Simulation summary

At the PBEsol level, a neutral K vacancy in K2ZrTaO6 [Fm-3m] (30-atom cell, from the pure elements) shows a formation energy of 4.79 eV.
At the PET-OMAD-S (machine-learned potential) level, a neutral Sn-site vacancy (V$_{\mathrm{Sn}}$) in Ba$_{3}$Pt$_{7}$Sn$_{2}$ [C2/m, #12] (36-site supercell, all Δμ = 0 relative to the elemental phases) shows a formation energy of 1.37 eV.